1. LaLuTaNbO8 in P2, #3: WC (remark: doubtful: it includes the strain energy of another functional's geometry) ΔH_f -3.23 eV atom⁻¹
2. CsPbCl2I in Pmmm, #47: DFT (PBE) ΔH_f -1.38 eV atom⁻¹
3. hafnium tantalum niobium nitride HfTaNb2N4 in Pmm2, #25: DFT-LDA ΔH_f -1.70 eV atom⁻¹
4. tungsten chromium oxide WCr3O8 in Pm, #6: revPBE (remark: doubtful: it includes the strain energy of another functional's geometry) ΔH_f -1.85 eV atom⁻¹
5. Li2AgSn intermetallic in F-43m, #216: PBEsol+D3(BJ) ΔH_f -0.46 eV atom⁻¹
6. yttrium gallium indium nitride YGaInN3 in Cm, #8: AM05 (remark: doubtful: it includes the strain energy of another functional's geometry) ΔH_f -0.60 eV atom⁻¹
7. ordered Si0.5Ge0.5 in P3m1, #156: optB88-vdW ΔH_f 0.05 eV atom⁻¹
8. HfSiGeO6 in P2, #3: DFT-LDA ΔH_f -2.84 eV atom⁻¹
9. chromium molybdenum oxide CrMoO6 in Pm, #6: rVV10 ΔH_f -1.88 eV atom⁻¹
10. HfSnPtSe6 in P3m1: r2SCAN meta-GGA (remark: doubtful: it includes the strain energy of another functional's geometry) ΔH_f -0.79 eV atom⁻¹
11. ordered Sc0.6Ga0.4N in C2/m, #12: DFT (PBE) ΔH_f -1.10 eV atom⁻¹
12. HfZrTi2O8 in Pm: DFT (PBEsol) ΔH_f -3.34 eV atom⁻¹
13. In4Al2B2Sb3As5 in C2, #5: r2SCAN meta-GGA ΔH_f -0.11 eV atom⁻¹
14. InAlSe3 in R3c: DFT (PBEsol) (remark: doubtful: it includes the strain energy of another functional's geometry) ΔH_f -0.61 eV atom⁻¹
15. cubic PbZrO3 in Pm-3m: vdW-DF-cx ΔH_f -2.68 eV atom⁻¹
16. AuInSn intermetallic in P3m1, #156: TPSS (remark: doubtful: it includes the strain energy of another functional's geometry) ΔH_f -0.09 eV atom⁻¹